DFT results

When gaseous Sb(OMe)3 is calculated with PBE0-D3(BJ), the closest Sb-O separation between the central atom and its ligands is 1.935 angstrom, the longest center-to-ligand Sb-O distance is 1.960 angstrom, the q_IAO of the central Sb is 1.46 e and the QTAIM atomic charge q(Sb) at the central atom is 1.92 e.

We ran a collision-limit estimate on ωB97M(2)//PBE0-D3(BJ) on the gas-phase reaction RhCp(vtms)(CO) → RhCp(CO) + SiMe3(vinyl) (vtms: vinyltrimethylsilane) (remark: not checked against measurements; a ground state's spin is unsure) and found that its upper bound on log10(k∞/s⁻¹) at 200 °C is -3.9, its upper bound on log10(k∞/s⁻¹) at 300 °C is 0.3 and its upper bound on log10(k∞/s⁻¹) at 400 °C is 3.3.

When ZrSi2 [Cmcm] (0.2 at.% excess Si) is calculated with r2SCAN + transition-state theory with r2SCAN vibrations (remark: this method missed its lab check on diffusion in compounds; a lower path may exist), the Arrhenius activation energy of the a-axis net-transport diffusion coefficient (not the tracer one) of Zr at 300 °C is 2.90 eV, the base-10 logarithm of the net-transport diffusion coefficient of zirconium along [100], as distinct from its tracer value, in cm²/s at 100 °C is -45.1, the base-10 logarithm of the net-transport diffusion coefficient of zirconium along [100], as distinct from its tracer value, in cm²/s at 300 °C is -31.4, the base-10 logarithm of the net-transport diffusion coefficient of zirconium along [100], as distinct from its tracer value, in cm²/s at 400 °C is -27.7, the Arrhenius prefactor of the a-axis net-transport (non-tracer) diffusivity of Zr is 1e-06 cm²/s and the a-axis diffusion activation volume of Zr for net transport, not tracer diffusion is -0.10 atomic volumes.

When an O atom (bonded to 2 Si at 1.60 to 1.61 Å with an angle of 151°; 5.5 Å from the defect's centre; 3.6 Å into the amorphous SiO2 from the interface) at interstitial O (charge 0; 6.2 Å into the amorphous SiO2 from the interface) in a stack of HfO2 (orthorhombic, (100) orientation) on SiO2 (amorphous) is calculated with PBEsol ΔSCF on HSE06 geometries (remark: atoms' shifts narrowly missed their lab check; one small model of the interface; includes this model's interface dipole), the core-level O 1s binding-energy shift (relative to the mean line inside the orthorhombic HfO2 without the defect) is 1.89 eV, the initial-state part of the O 1s shift (relative to the mean line inside the orthorhombic HfO2 without the defect) is 0.18 eV and the final-state relaxation contribution to the O 1s binding energy shift relative to the average for atoms inside pristine orthorhombic HfO2 is 1.71 eV.

We ran PBE0-D3(BJ)/SMD//B3LYP-D4 on the aqueous-phase reaction between HF and GeHF(GeH3)2 forming GeF2(GeH3)2 and H2 (non-ionized species at 1 mol·L⁻¹ in pure water, solvent not modeled explicitly) (remark: checked against only a few measurements; the continuum hydrates HF too weakly) and found that its Gibbs free energy of reaction at 25 °C is -38.7 kJ mol⁻¹.

When the gas-phase oxidative addition IrCp(CO) + HI → IrHCpI(CO) is calculated with ωB97X-D3(BJ), the Hirshfeld partial charge on Ir in the reaction product is 0.10 e.

We ran DFT (LDA) on wurtzite GaN with B on 8.33% of the cation sites ((0001) film at +3% biaxial strain, one quasi-random Ga44B4N48 cell, uniform polarization reversal through the layered hexagonal structure) (remark: the same calculation in r2SCAN+rVV10 missed its lab check; real films switch at far lower fields) and found that its forward intrinsic coercive field (maximum-slope estimate from the switching path) is 36.0 MV/cm and its intrinsic coercive field from the maximum slope of the switching path, backward is 35.9 MV/cm.

We ran HSE06 on r2SCAN+rVV10 geometries on a free-standing (001) slab of polar orthorhombic (Pca21) HfO2 with 2 cation layers ([001] polar axis, F⁻ ions added on the positive face and oxygen replaced with fluorine on the negative, 1 per face per 26 Å², face polarity from the unrelaxed cut) (remark: not checked against measurements) and found that its parent-crystal ΔE vs. bulk monoclinic (P21/c) is 72.4 meV per cation.

When the polar dissociation of an isolated WOI2 molecule to WOI⁺ and I⁻ by electron impact is calculated with r2SCAN-D4//ωB97X-D3(BJ) (remark: not checked against measurements), the thermodynamic threshold (T = 0 K) is 8.54 eV.

We ran HSE06 ΔSCF on r2SCAN geometries on the nearest metal to an H on metal at an O vacancy holding one H (charge -1; with two electrons trapped on metals) in low-density non-crystalline InGaZnO4 (mass density 4.75 g/cm³) (remark: not checked against measurements; a learned potential made the glass; without the cell's charged background, about 0.2 eV higher per unit of positive charge; some sites may ionize in a larger cell; most sites are probably less stable than at charge +1) and found that its average Zn 2p chemical shift at 4 zinc sites from the mean zinc binding energy in the defect-free film is -0.21 eV, its Zn 2p XPS binding-energy shift from the element's average in the defect-free film (lowest of 4 sites occupied by Zn) is -0.84 eV and its Zn 2p core-level binding energy shift relative to the Zn average in the defect-free film (maximum over 4 sites where the atom is Zn) is 0.30 eV.

When Cl atom elimination from TeO2Cl upon gas-phase electron capture to leave the TeO2⁻ anion is calculated with r2SCAN-D4//ωB97X-D3(BJ) (remark: not checked against measurements), the thermodynamic threshold (T = 0 K) is -0.86 eV.

We ran one-shot HSE06 on r2SCAN+rVV10 orbitals and geometries on a vacuum-separated Hf0.5Zr0.5O2 (110) slab containing 6 cation planes and constructed from the tetragonal structure (space group P42/nmc) (indices in the a, b, c = 3.6, 3.6, 5.2 Å setting, Hf/Zr alternating plane by plane, after adsorption of 2 HF per side per 26 Å² cell) (remark: not checked against measurements; it may have no barrier to the lower form; sensitive to the arrangement of H; only metastable; the k-mesh can miss a band edge) and found that its average ionization potential of the two surfaces is 8.25 eV, its electron affinity χ (two-surface average) is 2.04 eV and its calculated E_gap (counting any surface states) is 6.2 eV.

We ran DFT-r2SCAN on B trapped at a vacancy of Ti in TiC [Fm-3m] (B next to 4 C, host C displaced off the lattice sites, including the vacancy's formation, B taken from B2H6 with release of H2, removed Ti referred to the pure element) (remark: not checked against measurements) and found that its solution energy E_sol excluding zero-point energy is 5.52 eV and its solution energy E_sol including zero-point energy is 5.19 eV.

We ran r2SCAN+rVV10 on a 180° ferroelectric domain wall lying in the (21-30) plane of wurtzite GaN (IDB* structure, kink-kink separation 2.5 cells, kink-mediated wall motion using the existing kinks, ε_biax = +1% (⊥ polar axis)) (remark: not checked against measurements) and found that its E_DW is 366.7 mJ/m², its domain-wall sideways-motion barrier per unit area (entire wall advancing one step) is 193.8 mJ/m², its field for barrierless sideways motion of the domain wall as a whole at T = 0 K is 24 MV/cm and its polarization difference across the domain wall is 260.7 μC cm⁻².

We ran r2SCAN ΔSCF on r2SCAN+rVV10 geometries on a Cl atom (bonded to Mo) of intact adsorbed MoOCl4 on bare Ir(111) (coverage 0.98 per nm²) (remark: not checked against measurements; partly dissociated, with a bond stretched by over 18%; at best metastable, as a reacted form is lower; a charge-transfer final state, so the main line may lie higher) and found that its BE(Cl 2p3/2) + Φ(adsorbate-free surface) − BE(Cl 2p3/2, Cl bonded to Mo in MoOCl4 gas) is -2.61 eV and its screening term in ΔE_B(Cl 2p3/2) relative to Mo-bound Cl in MoOCl4(g), with the adsorbate-free work function φ added to the Fermi-referenced E_B is -2.06 eV.

When the aqueous cleavage of the Si-Si bond of Si(SiH3)(OH)F-SiH3 (a cluster model of silicon) by OH⁻ (3 further explicit waters, etchant at 1 mol/L, associative path) is calculated with ωB97M-V/SMD//B3LYP-D4 (remark: this method missed its lab check), the ΔG‡ at 25 °C (maximum rise in G from the reactants or any prior minimum) is 42.9 kJ mol⁻¹, the log10 of the Eyring rate constant per bond (s⁻¹) at 25 °C and 1 M etchant is 5.3 and the log10 of the dilute-limit bimolecular TST rate constant per bond in M⁻¹ s⁻¹ at 25 °C is 9.7.

When HCl/α-cristobalite SiO2(101) with 4.9 NH2 nm⁻² (adsorbed as the whole molecule, 0.61 per square nanometre) is calculated with r2SCAN+rVV10 (remark: the surface is metastable, as it has a lower form; at best metastable, as a reacted form is lower in r2SCAN+rVV10), the Bader charge on the adsorbate (net, positive for electron loss) is -0.03 e and the adsorption-induced change in vacuum level, ΔE_vac is 0.28 eV.

We ran r2SCAN+rVV10 on diethylzinc adsorbed on Mo (110), bare (surface cell area 1.12 nm²) and found that its non-dissociative adsorption energy (negative if bound) is -2.04 eV.

We ran r2SCAN-D4//ωB97X-D3(BJ) on the dissociative (e,2e) reaction of gas-phase SiHClBrI leading to neutral SiClBrI and the H⁺ ion (remark: not checked against measurements) and found that its thermodynamic threshold (T = 0 K) is 17.10 eV.

We ran r2SCAN+rVV10 on the reaction Si-N + NH3 → Si-NH2 + H-N of one molecule with one Si-N bond in amorphous Hf2Si2O5N2 network (at one 1.78 Å bond picked for a low transition state and for a low product, with the attacked Si bonded to 3 O and 1 N, and the leaving N to 3 Si at angles of 116° and 120° to the bond) (remark: not checked against measurements; a learned potential made the glass; the search is unsure in glasses with a metal) and found that its energy of the pre-reaction complex relative to the gas-phase molecule and the bare glass is -0.17 eV.

When the gas-phase reaction GaMe2(NEtMe) → GaMe2 + NEtMe is calculated with PBE0-D3(BJ) (remark: not checked against measurements), the enthalpy of bond dissociation at 298 K is 317.3 kJ mol⁻¹ and the ΔS(298 K, 1 bar) for the reaction is 188 J/(mol K).

We ran r2SCAN+rVV10 on a gold film strained to the in-plane lattice constant of monolayer MoS2 (3 monolayers) and found that its electron work function is 4.84 eV, its d_min(first layer–S_sub) is 2.42 angstrom, its Bader charge q per atom, first atomic layer is 0.03 e, its absolute value of the Hirshfeld-projected spin moment per atom, top layer is 0.00 μB and its surface d-band center vs. E_F, top layer is -3.44 eV.

When the ruthenium–vacancy complex (Ru_Ti–Va_Ti) in C54-TiSi2 (lowest-energy state along the hop path) is calculated with DFT-r2SCAN (remark: a rival form or path lies close; not checked against measurements), the relaxation volume is -9.8 Å^3.

When the reaction SiH3(g) + H* → SiH4(g) (abstraction by a radical) at a surface Si atom on H-covered 4H-SiC(11-20) (1.07 nm² supercell) is calculated with HSE06-D3(BJ)//r2SCAN+rVV10 (remark: not checked against measurements), the adsorption energy of the reactant before it reacts (negative values mean binding) is -0.30 eV, the ΔE_rxn from the separated reactants to the separated products is -0.05 eV, the ΔE_rxn from the separated reactants to the adsorbed products, prior to desorption is -0.30 eV and the desorption energy of the gas-phase product is 0.26 eV.